Computed values

| crystal | case | method | remark | result |
|---|---|---|---|---|
| free-standing defect-free H-phase WSe$_{2}$ monolayer with one Co adatom, at 2% biaxial tensile strain | where the adatom comes to rest | r²SCAN+rVV10 | - | Bader partial charge of cobalt 0.35 e; Co magnetic moment (Hirshfeld) 1.21 Bohr magnetons; total magnetic moment 1 Bohr magnetons; nearest-neighbor Co–Se distance 2.23 Å; nearest-neighbor Co–W distance 2.54 Å |
| Si–Si oxidation reaction between the HO$_{2}$⁻ anion and the Si(SiH$_{3}$)(OH)$_{2}$–SiH$_{3}$ molecular cluster model of silicon in water | stepwise oxidative pathway, 1 M etchant, 3 added explicit waters | ωB97M-V/SMD//B3LYP-D4 | this method missed its lab check | Gibbs energy change ΔG for forming the prereaction complex from the separated reactants at 25 °C -14.9 kJ/mol; activation free energy from the separated reactants to the first transition state (Si–O bond formation) at 25 °C 12.3 kJ/mol; ΔG of the adduct intermediate with respect to the separate reactants at 25 °C -0.9 kJ/mol; ΔG‡ of TS2 measured from the separated reactants at 25 °C (Si–O formation with Si–Si and O–O scission and 3 H transfers) 10.2 kJ/mol; product-complex free energy at 25 °C, referenced to the free reactants -563.7 kJ/mol |
| polar orthorhombic ZrO$_{2}$ (space group 29) with cation-site Mg at 9.38% and compensating O vacancies on 4.69% of the O sublattice | stress-free, single Zr$_{29}$Mg$_{3}$O$_{61}$ special quasirandom structure, lowest-barrier path found without constraints for polarization reversal in 32 formula units | HSE06 on r²SCAN+rVV10 geometries | not checked against measurements; a more distorted form of the stress-free polar phase is lower; its saddle is one of uniform reversal | ferroelectric switching barrier 14.2 meV per formula unit |
| polar orthorhombic HfO$_{2}$ (space group 29) with cation-site Ca at 3.12% and compensating O vacancies on 1.56% of the O sublattice | (001) film, +2% biaxial strain, Hf$_{31}$CaO$_{63}$ SQS cell, homogeneous polarization switching with polar and spacer layers interchanged | LDA | the same calculation in r2SCAN+rVV10 missed its lab check; real films switch at far lower fields | homogeneous-switching coercive field from the path's steepest slope, forward 23.8 MV/cm; backward intrinsic coercive field (maximum-slope estimate from the switching path) 16.4 MV/cm |
| gas-phase dissociative ionization e⁻ + Ru(CO)4(NMe3) → Ru(CO)3(NMe3)⁺ + CO + 2 e⁻ | - | ωB97M-V//ωB97X-D3(BJ) | not checked against measurements; far from the other functionals | reaction threshold energy from thermochemistry at 0 K 7.47 eV |
| Al(CH$_{3}$)$_{3}$F(a) + MoO$_{2}$F(a) → Al(CH$_{3}$)$_{2}$F(a) + MoO$_{2}$(CH$_{3}$)F(a) on a Mo(110) surface | - | harmonic transition-state theory on RPBE//rev-vdW-DF2 | a pose with a barely broken bond is lower; close to its periodic image, so may depend on the cell's size; only an estimate, as no saddle converged | log10 of the reverse rate coefficient in s⁻¹ per surface site at 300 °C, for unit coverages of the reacting species 5.9 |
| gas-phase reaction between RhCl(PF₃)₂ and atomic H yielding Rh(PF₃)₂ and HCl by abstraction | - | transition-state theory with Eckart tunneling on r²SCAN-D4//ωB97X-D3(BJ) | not checked against measurements; in ωB97M-V at 300 °C it's limited by collisions, so only an upper bound; part of the path wasn't followed, so the barrier may be higher; overstated, as the saddle lies below the reactants | decadic logarithm of the reaction rate constant in cm³ per molecule per second at 100 °C in the high-pressure limit -8.7; decadic logarithm of the reaction rate constant in cm³ per molecule per second at 200 °C in the high-pressure limit -8.6; decadic logarithm of the reaction rate constant in cm³ per molecule per second at 300 °C in the high-pressure limit -8.6; decadic logarithm of the reaction rate constant in cm³ per molecule per second at 400 °C in the high-pressure limit -8.5 |
| isolated neutral Ag–Cs atom pair | spin treatment: unrestricted, state: lowest found | scalar-relativistic r²SCAN | - | number of unpaired electrons (n$_{α}$ − n$_{β}$) at r = 2.6 Å 0.00 |